Na3CdBiO (space group No. 63), (130) surface by r2SCAN+rVV10 => E_surf 0.5 J/m²
NaGaSe2 (space group No. 140), (110) surface by r2SCAN+rVV10 (remark: may be polar) => E_surf 1.0 J/m²
NiPt (space group No. 51), (100) surface by r²SCAN => E_surf 1.8 J/m²
AgSbSe2 (space group R-3m), (10-14) surface by r2SCAN+D4 => E_surf 0.4 J/m²
SiO2 (space group No. 148), (21-31) surface by r2SCAN+rVV10 => E_surf 0.7 J/m² [expt.: SiO2 (phase not stated): mean surface energy = 0.2577 J/m² (powder, filler surface in air, sum of dispersion and polar components, gravimetric wetting measurement)]
Mn2RhIr (space group No. 65), (131) surface by r²SCAN => E_surf 2.5 J/m²
BaMnO2 (space group No. 122), (103) surface by r²SCAN (remark: may be polar) => E_surf 0.7 J/m²
orthorhombic CoTe2 (space group Pnnm), (010) surface by r2SCAN+D4 => E_surf 0.6 J/m²